Crystal; Symmetry; Case; Method; Remark; Result
bare W(110) surface; -; "reaction Mo(CO)6 → Mo(CO)5* + CO* at a full inhibitor layer of CF3COOH (bound by CF3COOH → C2OF3* + O* + ½ H2; 3.4 per nm²), in-plane cell area 1.48 nm², pressure of the gas 10 Pa"; transition-state theory on r2SCAN+rVV10; "not checked against measurements; a higher saddle may lie on the way; the inhibitors move aside, over an unknown barrier; the product can fall back, so it assumes a further step that takes 1 s; with estimated vibrations"; "base-10 logarithm of the per-site net rate in s⁻¹ at 150 °C, assuming no competing reactions -5.1; base-10 logarithm of the per-site net rate in s⁻¹ at 250 °C, assuming no competing reactions -7.1; base-10 logarithm of the per-site net rate in s⁻¹ at 350 °C, assuming no competing reactions -8.4"
non-crystalline In-Zn oxide of metal composition In:Zn = 1:3; -; O atom (neighbours Zn at 1.95 Å (which has 5 O), Zn at 1.96 Å (4 O), Zn at 1.97 Å (5 O), Zn at 1.97 Å (4 O)), defect-free, melt-quenched sample 2, broadened by 1 eV, energy scale aligned to the experimental peak of ZnO; LAK with a full core hole on r2SCAN geometries; "such values missed their lab check; a learned potential made the glass"; "O K-edge onset energy (σ = 0.25 Mb) 532.15 eV; centre of gravity of the oxygen K-edge X-ray absorption spectrum over 528–548 eV 538.69 eV; O K-edge XAS peak position (1st of 3 peaks) 534.8 eV; photon energy of O K-edge absorption peak 2 of 3 537.3 eV; O K-edge absorption peak energy (3rd of 3 peaks) 543.6 eV"
free-standing (111) slab of monoclinic (P21/c) HfO2 with 2 cation layers; -; each surface carrying 4 added H2O per 49 Å²; PBEsol on r2SCAN+rVV10 geometries; the same calculation in r2SCAN+rVV10 missed its lab check; "surface energy γ (mean of both faces, relative to the crystal and free H2O at 0 K) -0.25 J m-2; mean H2O uptake energy per molecule, relative to the adsorbate-free film (negative if downhill) -1.226 eV"
α-alumina; R-3c; Rh dopant on an Al site, neutral defect, directionally averaged; r2SCAN + T-matrix and Boltzmann transport; this method missed its lab check; "κL at room temperature with 1 × 10¹⁷ defects/cm³ 39.5 W/m·K; lattice component of the thermal conductivity at room temperature with 1 × 10¹⁸ defects per cm³ 39.4 W/m·K; phonon contribution to the thermal conductivity at room temperature with 1 × 10¹⁹ defects per cm³ 38.3 W/m·K; 300 K lattice thermal conductivity at a defect density of 1E20 cm-3 31.4 W/m·K; lattice part of the thermal conductivity at room temperature with 1 × 10²¹ defects per cm³ 16.8 W/m·K"
monoclinic IGZO; P2/m; Hf dopant on an In site next to an O-site vacancy, ordered cation arrangement, In site coordinated by 6 O (mean bond 2.19 Å), O site coordinated by 1 Ga + 3 In (mean bond 2.15 Å), magnetization 1 μB in the +2 charge state and 0 μB in the +1 charge state, metastable geometry in the +1 charge state; DD-r2SCAN; "one charge is never the lowest (negative U); the pair isn't bound at some charges; such values missed their lab check"; "vertical optical transition energy for electron ionization at q = +1 2.02 eV; vertical emission energy for radiative capture of a hole by the defect in charge state +1 2.07 eV"
(101)-oriented α-cristobalite SiO2 with a single-silanol surface concentration of 4.9 × 10¹⁴ cm⁻²; -; "C atom (in C9H23HfN3; bonded to 3 H and C; one of 3 alike) of the adsorbed product of the step O-Hf(NEtMe)3* + H → O-Hf(NEtMe)2(NMeCHMe)* + H2 (earlier: Hf(NEtMe)4 binds at O-H and loses NEtMe as HNEtMe), at a coverage of 0.61/nm²"; PBEsol ΔSCF on r2SCAN+rVV10 geometries; "not checked against measurements; the product may have lower forms"; C 1s BE shift referenced to C attached to 3 H and one C in TEMAHf vapor -0.04 eV
bare Ru(0001); -; "tetrakis(dimethylamido)hafnium adsorbed on a full inhibitor layer of CF3COOH (bound by CF3COOH → C2O2F3* + ½ H2; 6.3 per nm²), 1.57 nm² cell"; r2SCAN+rVV10; "not checked against measurements; the adsorbed precursor is ionized, so this holds only at about one per cell"; adsorption energy for molecular (undissociated) adsorption, negative if favourable -0.95 eV
adsorbed MoBr4 + adsorbed H → adsorbed MoBr3 + adsorbed HBr on Si-terminated tetragonal MoSi2(112); -; -; harmonic transition-state theory on rev-vdW-DF2; "this method missed its lab check on barriers; only an estimate, as no saddle converged; further bonds break past the saddle"; "log10 of the forward rate constant in s⁻¹ at 200 °C, per site at unit coverages -1.0; log10 of the forward rate constant in s⁻¹ at 300 °C, per site at unit coverages 1.5; log10 of the forward rate constant in s⁻¹ at 400 °C, per site at unit coverages 3.2; log10 of the reverse rate constant in s⁻¹ at 300 °C, per site at unit coverages -1.7"
otherwise H-covered Ge(110); -; band of the symmetric Si-H stretch of SiH3 bonded to Ge (one mode per cell) at the reacting site after the step SiH4(g) → SiH3* + H* (at two bonded surface atoms (bare Ge and bare Ge)), 1.4 nm² cell; rev-vdW-DF2; "not checked against measurements; the product may have lower forms"; infrared band strength per cell for out-of-plane polarisation 31 km/mol
non-crystalline In-Ga oxide of metal composition In:Ga = 3:1; -; "O atom (bonded to 4 In; to 3 In without the defect; 2.98 Å from the defect) at interstitial H (charge -1; as H on metal; nearest metals In at 1.8 Å, In at 1.9 Å, Ga at 3.1 Å, In at 3.2 Å and In at 3.4 Å)"; DFT (r2SCAN); "not checked against measurements; a learned potential made the glass; usually not the lowest form at this charge; includes a lasting rearrangement of the glass; without the cell's charged background, about 0.2 eV higher per unit of positive charge; with the core hole its sign may differ"; "initial-state contribution to the O 1s binding energy shift from the average over O atoms in the defect-free film 0.43 eV; O 1s binding energy shift in the initial-state approximation, relative to the same atom without the defect 0.64 eV"
cubic nickel monoaluminide; Pm-3m; (3 3 -1) face, miscut from (110), not reconstructed, second most favorable edge in PBEsol at the middle of the chemical potential range, most undercoordinated atom Ni with 7 neighbors, 0.5 Al atoms per period short of the bulk-plus-terrace count; r2SCAN+rVV10 on rescaled PBEsol geometries; not checked against measurements; work function 4.77 eV
Si(100)-(2×1), with one OH and one H on each dimer, and every OH on the same side of the row, after replacing 2.5 OH per nm² by F; -; 1.18 nm² cell; r2SCAN+rVV10; -; back-bond scission count per cell 0.0
gas-phase ligand-exchange route leading from MoO2Cl2 + SiH3N(CH3)2 to MoO2(N(CH3)2)Cl + SiH3Cl; -; -; transition-state theory with Eckart tunneling on PW6B95-D3(BJ)//ωB97X-D3(BJ); not checked against measurements; "log10(k∞/cm³ molecule⁻¹ s⁻¹) at 100 °C -19.0; log10(k∞/cm³ molecule⁻¹ s⁻¹) at 200 °C -18.4; log10(k∞/cm³ molecule⁻¹ s⁻¹) at 300 °C -17.9; log10(k∞/cm³ molecule⁻¹ s⁻¹) at 400 °C -17.6"
Ir(C2H4)2/Ir(111) adsorption system; -; -; rev-vdW-DF2; -; "minimum Ir-Ir bond length between adsorbate and surface 2.47 angstrom; nearest-neighbour C_ads–Ir_surf distance 2.17 angstrom; longest Ir-C bond length in the adsorbate 2.17 angstrom; max. C-C bond length (adsorbate) 1.49 angstrom"
bare Si(100), with buckled dimers (p(2×2)) versus amorphous Si2N2O with 1.7 NH2, 3.4 OH and 3.4 NH per nm²; -; initial uptake of PH3 with no inhibitor, precursor pressure of 10 Pa; transition-state theory on HSE06-D3(BJ)//r2SCAN+rVV10 (no better than guessing on published processes); "r2SCAN+rVV10 missed its lab check on sticking probabilities; first steps on ideal surfaces, not a film's selectivity; one patch of a glass that a learned potential made; the limits are for a further step that takes 1 s or no time; the slab has a lower form; this approach missed its lab check on selectivity; uptake on bare Si may be too low"; "lower-limit uptake-rate ratio of bare silicon to Si2N2O at 400 °C (log10 scale) 14.9; lower-limit uptake-rate ratio of bare silicon to Si2N2O at 500 °C (log10 scale) 11.8; lower-limit uptake-rate ratio of bare silicon to Si2N2O at 600 °C (log10 scale) 9.0; upper limit on the base-10 logarithm of the ratio of precursor uptake rates on bare silicon versus Si2N2O at 400 °C 17.8; upper limit on the base-10 logarithm of the ratio of precursor uptake rates on bare silicon versus Si2N2O at 500 °C 17.5; upper limit on the base-10 logarithm of the ratio of precursor uptake rates on bare silicon versus Si2N2O at 600 °C 15.9"
elementary step Co(CH2CHCH2)(CO)* → Co(CO)* + CH2CHCH2* on CoSi2(110) with mixed Co/Si termination; -; -; harmonic transition-state theory on r2SCAN+rVV10//rev-vdW-DF2; "the same calculation in rev-vdW-DF2 missed its lab check on barriers; a much lower path may exist"; "log10 of the forward rate constant in s⁻¹ at 200 °C -0.8; log10 of the forward rate constant in s⁻¹ at 300 °C 1.5; log10 of the forward rate constant in s⁻¹ at 400 °C 3.1; log10 of the reverse rate constant in s⁻¹ at 300 °C, per site at unit coverages -11.3"
reaction B2* → 2 B* on Si-terminated C54-TiSi2(111); -; -; harmonic transition-state theory on r2SCAN+rVV10//rev-vdW-DF2; "the same calculation in rev-vdW-DF2 missed its lab check on barriers; the surface itself rearranges; the saddle has no imaginary mode on a rigid slab; the barrier may be too low, as DFT didn't follow the whole path"; log10 of the reverse rate constant in s⁻¹ at 300 °C, per site at unit coverages 0.5
gas-phase reaction MoO2 → MoO + O; -; -; optB88-vdW//PBE0-D3(BJ); not checked against measurements; reaction enthalpy at 298 K 691.6 kJ/mol
gas-phase dissociative ionization e⁻ + Zn(EtCp)2 → Zn(EtCp) + EtCp⁺ + 2 e⁻; -; -; ωB97M-V//ωB97X-D3(BJ); "not checked against measurements; a ground state's spin is unsure"; minimum energy thermochemically required for the reaction at 0 K 10.47 eV
monoclinic InAl7N8; Cm; Be dopant on an Al site, ordered alloy, Wyckoff position 4b, coordinated by 4 N at an average distance of 1.89 Å; hybrid DFT (HSE06); not checked against measurements; "zero-phonon transition energy for electron capture by the q = 0 defect 3.55 eV; relaxation energy E_rel (electron capture, initial charge 0) 1.14 eV; average vibrational quantum for electron capture by a centre of charge 0 62 meV; lower limit on the Huang–Rhys factor for electron capture by a center of charge 0 18.3; classical activation energy for non-radiative electron capture by a centre of charge 0 1.28 eV; photoluminescence peak energy for radiative recombination of a conduction-band electron with the defect in charge state 0 2.41 eV"
hydroxylated ZrO2(-111) in the monoclinic phase, with 4.5 bridging OH/nm²; -; "H2 adsorbed on a full inhibitor layer of butylphosphonic acid (bound by BuPO3H2 + OH* → PC4H10O3* + H2O; 4.5 per nm²), in-plane cell area 1.33 nm², pressure of the gas 10 Pa"; transition-state theory on ωB97M-V//r2SCAN+rVV10; "r2SCAN+rVV10 missed its lab check on layers' densities and losses; the reference surface relaxed to a lower form"; log10 θ_mol,eq (fractional, non-reactive) at 250 °C -6.5
single F-for-O substitution in an amorphous oxide with cation composition In:Ga:Zn = 4:1:1; -; in place of an O atom that was bonded to four In atoms at 2.12, 2.15, 2.17 and 2.20 Å; HISS; "a learned potential made the glass; not checked against measurements; one site in one model"; "reaction energy for filling the oxygen vacancy with ½F2 (charge state 0 → +1, Fermi level at the CBM, negative if favorable) -4.87 eV; reaction energy for filling the oxygen vacancy with ½F2 (charge state +2 → +1, Fermi level at the CBM, negative if favorable) -3.85 eV"
gas-phase silylation reaction SiH2Cl2 + SiHCl3 → SiHCl2SiCl3 + H2; -; -; PW6B95-D3(BJ)//ωB97X-D3(BJ); not checked against measurements; enthalpic barrier at 298 K from infinitely separated reactants along the singlet reaction path 263.6 kJ/mol
dissociative electron attachment to gas-phase SeCl(NCO) yielding Se(NCO)⁻ + Cl; -; -; CCSD(T)//ωB97X-D3(BJ); not checked against measurements; minimum energy thermochemically required for the reaction at 0 K -0.17 eV
zb-GaN:Sc with Sc on 41.7% of cation sites; -; relaxed lattice parameters and positions (zero stress), one Ga28Sc20N48 SQS, no configurational averaging; DFT-PBEsol; the same calculation in HSE06 missed its lab check; calculated Eg (counting any defect levels) 2.59 eV
wurtzite CoO(0001) with 5.7 bridging OH per nm² (a model of cobalt's native oxide); -; "reaction HfCl4 → HfCl3* + Cl* at a full inhibitor layer of acetic acid (bound by AcOH + OH* → C2H3O2* + H2O; 5.7 per nm²), less one molecule per cell,, 1.40 nm² cell"; HSE06-D3(BJ)//r2SCAN+rVV10; "not checked against measurements; other bonds change too"; reaction energy with the products still adsorbed, referenced to the separated reactants -1.95 eV
added hydrogen atom in amorphous Ta2N; -; one simulation cell, energetically preferred site, three Ta atoms at 1.90, 2.04 and 2.05 Å, ZPE neglected; PBEsol on rescaled r2SCAN geometries; "not checked against measurements; a learned potential made the glass"; solution energy Es per dissolved atom at the energetically preferred site, from H2 gas -0.74 eV
AlN(10-10) clean surface; -; neutral Si atom on Al's site, 1.23 nm² surface cell; RPBE//r2SCAN+rVV10; r2SCAN+rVV10 missed its lab check; "ΔE_seg(L6→L1, the top layer), negative for favourable segregation -0.97 eV; segregation energy, 6th atomic layer → 2nd atomic layer (negative = favourable) -1.21 eV; ΔE_seg(L6→L3), negative for favourable segregation -0.43 eV; energy change on moving the atom from the sixth to the fourth layer -0.40 eV"
AlN(10-10) surface with each top-layer Al capped by one NH2 and each top-layer N by one H; -; "band of the antisymmetric C-H stretch of CH3 bonded to N (mixed with the C-H stretch of CH3 bonded to N; the lower in wavenumber of 2 such; 5 modes per cell) at the reacting site after the step N-H* + Hf(NMe2)4 → N-Hf(NMe2)3* + HNMe2, cell area 0.9 nm²"; rev-vdW-DF2; the product may have lower forms; average length of the stretching bonds 1.114 angstrom
polar Pca2₁ phase of ZrO2 with 18.8 cat.% Ti; -; relaxed lattice parameters and positions (zero stress), one Zr26Ti6O64 SQS, no configurational averaging; hybrid DFT (HSE06); not checked against measurements; orientationally averaged ε∞ 4.82
amorphous In-Ga-Zn oxide (In:Ga:Zn = 2:1:1); -; O atom (bonded to 1 In, 1 Ga and 2 Zn at 1.92 to 2.26 Å), defect-free, quenched sample 3; DFT (r2SCAN); "such values missed their lab check; a learned potential made the glass"; "oxygen-17 quadrupolar coupling C_Q 3.04 MHz; asymmetry parameter of the nuclear quadrupole interaction 0.41"
electron-impact cracking of SnOBr gas to SnBr⁺ + O + 2e⁻; -; -; PBE0-D3(BJ)//ωB97X-D3(BJ); not checked against measurements; minimum energy thermochemically required for the reaction at 0 K 10.45 eV